According to DD-r²SCANH, orthorhombic SSe<sub>3</sub>Sr<sub>4</sub> (Pmmm) has a computed bandgap energy of 3.92 eV.